At the r2SCAN level, LiCuZnHfS4 (P222) (+1% uniaxial strain along [010]) shows an electron effective mass of 0.53 m₀.
According to TASK, ZrSn2S4Se2 (Cm) (+0.8% uniaxial strain along [010]) has an electron effective mass of 0.77 m₀.